* LiNbO3-type MgTiO3: derived from HSE06, and from the study of self-trapping (r2SCAN, with the carrier's self-interaction removed), with any spin-orbit correction computed energy gap, corrected for any spin-orbit coupling, minus the depth of the self-trapped electron state below the CBM 3.75 eV
* columbite MgNb2O6: derived from HSE06, and from the study of self-trapping (r2SCAN, with the carrier's self-interaction removed), with any spin-orbit correction computed energy gap, corrected for any spin-orbit coupling, minus the depth of the self-trapped electron state below the CBM 3.61 eV
* Hf3SnO8 [P1]: derived from HSE06, and from the study of self-trapping (r2SCAN, with the carrier's self-interaction removed), with any spin-orbit correction computed energy gap, corrected for any spin-orbit coupling, minus the depth of the self-trapped electron state below the CBM 3.44 eV
* Y2O2(O2) [C2/m]: derived from HSE06, and from the study of self-trapping (r2SCAN+rVV10, with the carrier's self-interaction removed), with any spin-orbit correction computed energy gap, corrected for any spin-orbit coupling, minus the depth of the self-trapped electron state below the CBM 1.33 eV